DFT results

With r2SCAN on HSE06 geometries, we obtain for Si on Al's site next to a vacancy of Al in wurtzite AlN (P63mc) (charge 0, spin 1, about C1 symmetry, nucleus: N with 3 Al at 1.86 to 1.89 Å, 3.51 Å from the atom with the most spin) a quadrupole coupling eQVzz/h of ¹⁴N of 4.97 MHz and a net spin on the atom (in its Voronoi cell) of 0.754 electrons.
With r2SCAN on HSE06 geometries, we obtain for Cd on Ga's site next to In on Ga's site in wurtzite GaN (P63mc) (charge 0, spin 1/2, about Cs symmetry, nucleus: N with 2 Ga at 1.89 Å, 1 In at 2.11 Å and 1 Cd at 2.14 Å, 3.39 Å from the atom with the most spin) a quadrupole coupling eQVzz/h of ¹⁴N of 0.77 MHz and a net spin on the atom (in its Voronoi cell) of 0.147 electrons.
Calculations on N on O's site next to Si on Hf's site in HfZrO4 (Pc) (polar orthorhombic phase, Hf and Zr in alternate (001) planes, charge +2, spin 1/2, on the O site with 2 Hf and 2 Zr at a mean 2.19 Å, about C1 symmetry, nucleus: N with 1 O at 1.36 Å, 1 Si at 1.81 Å and 1 Zr at 2.39 Å, part of the defect and with the most spin) with PBEsol on HSE06 geometries (remark: the sign means little, as η is near 1) yield a quadrupole coupling eQVzz/h of ¹⁴N of 4.82 MHz.
With HSE06, we obtain for Mg(Si)–Ge(Si) in β-Si3N4 (P6_3/m, no. 176) (charge -1, spin 1/2, about Cs symmetry, nucleus: N with 1 Si at 1.73 Å, 1 Ge at 1.82 Å and 1 Mg at 2.00 Å, with the most spin) (remark: the sign means little, as η is near 1) a quadrupole coupling eQVzz/h of ¹⁴N of 4.58 MHz and a field-gradient asymmetry η of 0.94.
With r2SCAN on HSE06 geometries, we obtain for N on O's site next to a vacancy of O in MgO (Fm-3m) (charge +2, spin 1/2, about C2 symmetry, nucleus: N with 6 Mg at 2.07 to 2.22 Å, part of the defect and with the most spin) a quadrupole coupling eQVzz/h of ¹⁴N of 6.25 MHz and a net spin on the atom (in its Voronoi cell) of 0.775 electrons.
Calculations on B on N's site next to interstitial H in h-BN (P63/mmc) (at the measured lattice, charge 0, spin 1/2, about Cs symmetry, nucleus: N with 3 B at 1.43 to 1.46 Å, 2.55 Å from the atom with the most spin, mean of 2 alike) with r2SCAN on HSE06 geometries yield a quadrupole coupling eQVzz/h of ¹⁴N of -0.53 MHz and a net spin on the atom (in its Voronoi cell) of 0.025 electrons.
Calculations on N(As)–Ga(As) in zinc blende GaAs (F-43m, no. 216) (charge 0, spin 1, about Cs symmetry, nucleus: N with 4 Ga at 2.04 to 2.06 Å, part of the defect, 3.96 Å from the atom with the most spin) with r2SCAN on HSE06 geometries (remark: the ground state is unsure) yield a quadrupole coupling eQVzz/h of ¹⁴N of -0.50 MHz and a net spin on the atom (in its Voronoi cell) of -0.002 electrons.
Calculations on N(O)–F(O) in Si2N2O (Cmc2_1, no. 36) (charge +1, spin 1/2, about Cs symmetry, nucleus: N with 3 Si at 1.72 to 1.73 Å, 2.76 Å from the atom with the most spin, mean of 2 alike) with r2SCAN on HSE06 geometries yield a quadrupole coupling eQVzz/h of ¹⁴N of -1.89 MHz and a net spin on the atom (in its Voronoi cell) of 0.040 electrons.